DFT results

Q: What does PBE0-D3(BJ)/SMD//B3LYP-D4 give for the reaction SiH2(OH)-SiH2OH + OH⁻ (Si-Si cleavage, aqueous, Si cluster model) (associative alternative to the lowest reaction path identified, at 1 M etchant with 3 more explicit waters) (remark: this method missed its lab check)?
A: The activation free energy at 25 °C (largest rise from the reactants or any earlier minimum) is 64.5 kJ mol⁻¹.

Task: estimate the r2SCAN-D4/SMD//B3LYP-D4 result for Si-O bond breaking by the HF/H3O⁺ pair in the water-solvated Si(OSiH3)2(CH3)-OSiH3 cluster model of a low-dielectric-constant organosilicate (extra explicit H2O: 3, etchant: 1 mol/L, preassociated, pathway: direct, no adduct) (remark: this method missed its lab check).
Answer: activation free energy at 25 °C (largest rise from the reactants or any earlier minimum) 82.5 kJ mol⁻¹ and log10 of the per-bond transition state theory rate in s⁻¹ at 25 °C with 1 M preformed etchant complex -1.7

Q: What does r2SCAN-D4/SMD//B3LYP-D4 give for the aqueous cleavage of the Si-O bond of Si(CH3)3-OSi(OH)3 (a cluster model of a silylated oxide or low-k film) by HF2⁻ with NH4⁺ (extra explicit H2O: 3, etchant: 1 mol/L, preassociated, pathway: direct, no adduct) (remark: this method missed its lab check)?
A: The activation free energy at 25 °C (largest rise from the reactants or any earlier minimum) is 77.7 kJ mol⁻¹ and the log10 of the per-bond transition state theory rate in s⁻¹ at 25 °C with 1 M preformed etchant complex is -0.8.

Q: What does ωB97M-V/SMD//B3LYP-D4 give for Ta–O scission by 2 HF(aq) in the TaO(OH)2-OTaO(OH)2 cluster representing Ta2O5 (3 additional explicit water molecules, 1 M preassociated etchant, incoming ligand binds to the metal first) (remark: this method missed its lab check; the metal has fewer neighbors than in many solids, so may react far more easily than its film; the metal may hold too few waters; ωB97M-V's barriers on metals are below measured ones; forms with a further bridge, which can be much lower, were left out)?
A: The activation free energy at 25 °C (largest rise from the reactants or any earlier minimum) is 73.3 kJ mol⁻¹ and the log10 of the per-bond transition state theory rate in s⁻¹ at 25 °C with 1 M preformed etchant complex is 0.0.

Q: What does LC-ωPBE-D3(BJ)/SMD//B3LYP-D4 give for the aqueous cleavage of the Si-C bond of SiF3-CH3 (a cluster model of a low-k organosilicate) by acid hydrolysis with H3O⁺ (4 further explicit waters, etchant at 1 mol/L, an alternative to the lowest path found, associative path) (remark: this method missed its lab check; probably too high, as the hydronium must stay beside the bond)?
A: The activation free energy at 25 °C (largest rise from the reactants or any earlier minimum) is 172.0 kJ mol⁻¹.

Task: estimate the ωB97M-V/C-PCM//B3LYP-D4 result for the aqueous cleavage of the Si-N bond of Si(NH2)2(OH)-NHSiH3 (a cluster model of silicon nitride) by acid hydrolysis with H3O⁺ (3 further explicit waters, etchant at 1 mol/L, associative path) (remark: this method missed its lab check; probably overstates the barrier, as another protonated group would leave first; ωB97M-V's Si-N barriers are far below those from measured etch rates).
Answer: activation free energy at 25 °C (largest rise from the reactants or any earlier minimum) 56.4 kJ mol⁻¹ and common logarithm of the transition-state theory (TST) rate per bond per second in 1 molar etchant at 25 °C 2.9

Task: estimate the LC-ωPBE-D3(BJ)/SMD//B3LYP-D4 result for water attack on SiHF2-H with Si–H bond rupture in aqueous media (associative pathway in pure water, 3 extra explicit H2O) (remark: this method missed its lab check).
Answer: activation free energy at 25 °C (largest rise from the reactants or any earlier minimum) 65.7 kJ mol⁻¹ and decadic logarithm of the Eyring–Polanyi rate per bond in s⁻¹ at 25 °C in neat water 1.3

Q: What does r2SCAN-D4/SMD//B3LYP-D4 give for aqueous-phase Ge–Cl scission of Ge(OH)3-Cl by the OH⁻ ion (associative pathway, 3 additional explicit waters, etchant concentration 1 mol/L) (remark: this method missed its lab check)?
A: The activation free energy at 25 °C (largest rise from the reactants or any earlier minimum) is 30.2 kJ mol⁻¹ and the common logarithm of the transition-state theory (TST) rate per bond per second in 1 molar etchant at 25 °C is 7.5.

Q: What does ωB97M-V/SMD//B3LYP-D4 give for the aqueous cleavage of the Si-N bond of Si(NH2)2(OH)-NHSiH3 (a cluster model of silicon nitride) by HF with H3O⁺ (3 further explicit waters, etchant at 1 mol/L, its parts already together, a second alternative to the lowest path found, associative path) (remark: this method missed its lab check; ωB97M-V's Si-N barriers are far below those from measured etch rates)?
A: The activation free energy at 25 °C (largest rise from the reactants or any earlier minimum) is 38.7 kJ mol⁻¹.

Q: What does ωB97M-V/SMD//B3LYP-D4 give for Si-N hydrolysis in SiF3-NHSiH3 (SiN cluster model, aqueous, F⁻-assisted) (associative alternative to the lowest reaction path identified, at 1 M etchant with 3 more explicit waters) (remark: this method missed its lab check; ωB97M-V's Si-N barriers are far below those from measured etch rates)?
A: The activation free energy at 25 °C (largest rise from the reactants or any earlier minimum) is 24.0 kJ mol⁻¹.

Q: What does r2SCAN-D4/SMD//B3LYP-D4 give for HF attack in water that cleaves the Si–N bond at the SiH-NH corner of a Si4(NH)6 cage (a model of silicon nitride with the other corners H-capped) (associative pathway, 3 additional explicit waters, etchant concentration 1 mol/L) (remark: this method missed its lab check; ωB97M-V's Si-N barriers are far below those from measured etch rates)?
A: The activation free energy at 25 °C (largest rise from the reactants or any earlier minimum) is 18.3 kJ mol⁻¹ and the common logarithm of the transition-state theory (TST) rate per bond per second in 1 molar etchant at 25 °C is 9.6.

Q: What does ωB97M-V/SMD//B3LYP-D4 give for the aqueous cleavage of the Si-N bond of Si(NHSiH3)2(OH)-NHSiH3 (a cluster model of silicon nitride) by NH2OH (by its O) (associative alternative to the lowest reaction path identified, at 1 M etchant with 3 more explicit waters) (remark: this method missed its lab check; ωB97M-V's Si-N barriers are far below those from measured etch rates)?
A: The activation free energy at 25 °C (largest rise from the reactants or any earlier minimum) is 68.8 kJ mol⁻¹.

Q: What does PBE0-D3(BJ)/SMD//B3LYP-D4 give for the aqueous cleavage of the Si-Cl bond of Si(OSiH3)3-Cl (a cluster model of SiO2 with leftover Cl) by acid hydrolysis with H3O⁺ (3 further explicit waters, etchant at 1 mol/L, associative path) (remark: this method missed its lab check; probably too high, as the hydronium must stay beside the bond)?
A: The activation free energy at 25 °C (largest rise from the reactants or any earlier minimum) is 82.5 kJ mol⁻¹ and the common logarithm of the transition-state theory (TST) rate per bond per second in 1 molar etchant at 25 °C is -1.7.

Task: estimate the ωB97M-V/SMD//B3LYP-D4 result for HF-induced splitting of Si(OSiH3)2(OH)-OH (SiO2 model cluster) at its Si–O bond under aqueous conditions (associative pathway, 3 additional explicit waters, etchant concentration 1 mol/L) (remark: this method missed its lab check).
Answer: activation free energy at 25 °C (largest rise from the reactants or any earlier minimum) 55.4 kJ mol⁻¹, common logarithm of the transition-state theory (TST) rate per bond per second in 1 molar etchant at 25 °C 3.1 and log_10 of the per-bond second-order Eyring rate constant (M⁻¹ s⁻¹) at 25 °C in the dilute limit 3.1

Task: estimate the r2SCAN-D4/SMD//B3LYP-D4 result for the aqueous cleavage of the Ge-Si bond of GeH(SiH3)(OH)-SiH3 (a cluster model of SiGe) by HF (3 further explicit waters, etchant at 1 mol/L, associative path) (remark: this method missed its lab check; ωB97M-V's barriers for Ge and SiGe are far above those from measured etch rates).
Answer: activation free energy at 25 °C (largest rise from the reactants or any earlier minimum) 148.8 kJ mol⁻¹ and common logarithm of the transition-state theory (TST) rate per bond per second in 1 molar etchant at 25 °C -13.3

Task: estimate the r2SCAN-D4/SMD//B3LYP-D4 result for HF-mediated Si–N bond breaking with H3O⁺ participation in the SiF3-NH2 cluster model of SiN_x in aqueous media (with 3 extra waters treated explicitly, 1 mol L⁻¹ preassembled etchant, via an associative path other than the lowest path identified) (remark: this method missed its lab check; ωB97M-V's Si-N barriers are far below those from measured etch rates).
Answer: activation free energy at 25 °C (largest rise from the reactants or any earlier minimum) 73.9 kJ mol⁻¹